{"formula": "a-InGaZnO4 at a low density of 5.24 g/cm³", "case": "In atom (neighbours O at 2.01, 2.06, 2.06 and 2.15 Å; nearest metal Zn at 3.00 Å; 5.1 Å from the defect) at an O vacancy (charge +1; the missing O was bonded to 2 Ga and 2 Zn; nearest metals Ga at 1.7 Å, Ga at 1.9 Å, Zn at 2.5 Å, Zn at 3.3 Å and Zn at 3.7 Å)", "xc": "HSE06 on r2SCAN geometries", "remark": "a learned potential made the glass; this form is never the stable one in HSE06", "s-orbital spin population in the atom's PAW sphere [electrons]": 0.005, "α minus β p-electron population in the atom's PAW sphere [electrons]": 0.005, "d contribution to the atomic spin moment inside the PAW sphere [electrons]": 0.001}
{"formula": "T-phase (P42/nmc) HfO2 (110) film with 6 layers of metal ions and vacuum on both sides", "case": "indexed on a 3.6 × 3.6 × 5.2 Å cell, with 1 NH3 taken up on each face per 26 Å² cell", "xc": "HSE06 on r2SCAN+rVV10 geometries", "remark": "not checked against measurements; the film left that phase as it relaxed, and what it became depends on the search; the bare film was held to its symmetry", "integral adsorption energy per NH3, starting from the uncovered film (negative for exothermic uptake) [eV]": -2.509}